gaseous Zr(OtBu)4, name: tetrakis(tert-butoxo)zirconium by ωB97M-V//ωB97X-D3(BJ) (remark: the ion is at best metastable) => Zr 4d share of the extra electron's orbital in the relaxed anion 64 %, Zr 5s share of the extra electron's orbital in the relaxed anion 28 %, O 2p share of the extra electron's orbital in the relaxed anion 5 %, root-mean-square radius of the extra electron's orbital in the relaxed anion 1.8 Å
a-SiO2 slab with 4.1 surface OH per nm², reaction O-H* + HfI4 → O-HfI3* + HI at a full inhibitor layer of trimethoxy(propyl)silane (bound by Si(nPr)(OMe)3 + H* → SiC5H13O2* + CH4O; 2.8 per nm²), less one molecule per cell,, slab cell with a surface area of 1.45 nm² by r2SCAN+rVV10 (remark: one patch of a glass that a learned potential made; the slab has a lower form) => Bader charge of the reacting O atom at the transition state -1.46 e, Bader charge of the reacting H atom at the transition state 0.31 e, Bader charge of the reacting Hf atom at the transition state 2.29 e, Bader charge of the reacting I atom at the transition state -0.33 e
the reaction Cu(dmap)2* → Cu(dmap)* + dmap* on Al-terminated θ-CuAl2(001), dmap: 1-dimethylamino-2-propoxide by rev-vdW-DF2 (remark: the saddle has no imaginary mode on a rigid slab) => Cu-O distance in the transition state (breaking bond) 2.76 Å, net Bader charge on the adsorbate in the transition state -2.56 e, zero-point correction to the forward barrier -0.01 eV
180° DW on (11-20) in wurtzite-type Al0.417In0.583N, armchair inversion domain boundary, single random configuration of 240 sites by r2SCAN+rVV10 (remark: not checked against measurements) => wall energy 298 mJ/m², mean barrier for the wall to move one step, held flat 285 mJ/m²
reaction Ru(tmm)* → Ru(CH2C(CH)CH2)* + H* on Al-terminated RuAl(100), tmm: trimethylenemethane by harmonic transition-state theory on rev-vdW-DF2 (remark: this method missed its lab check on barriers; the barrier may be too low, as DFT didn't follow the whole path) => log10 of the forward rate constant in s⁻¹ (200 °C) -4.0, log10 of the forward rate constant in s⁻¹ (300 °C) -1.1, log10 of the forward rate constant in s⁻¹ (400 °C) 0.9, log10 of the backward rate constant in s⁻¹ (300 °C, per site at unit coverages) 4.6
SiCl(CH3)2* → SiClCH3* + CH3* on Cu(111) by optB88-vdW//rev-vdW-DF2 (remark: not checked against measurements) => reaction energy (each species adsorbed separately) 0.96 eV
α-germanium selenide (#62), Al in an interstitial position (Al_i) by r2SCAN+rVV10 with HSE06 band edges (remark: a lower state may be missing) => zero phonon line (hole capture at charge +2) 0.84 eV, relaxation energy (hole capture at charge +2) 0.86 eV
wurtzite gallium nitride (#186), N antisite on the Ga site (NGa), charge +3, spin 1/2, about Cs symmetry, nucleus: Ga with 4 N at 1.94 to 1.96 Å, 4.73 Å from the atom with the most spin, mean of 2 alike by PBEsol on HSE06 geometries (remark: the isotropic part lacks core polarization) => isotropic ⁶⁹Ga hyperfine coupling a -1.10 MHz, axial ⁶⁹Ga hyperfine coupling b (A∥ = a + 2b) 2.99 MHz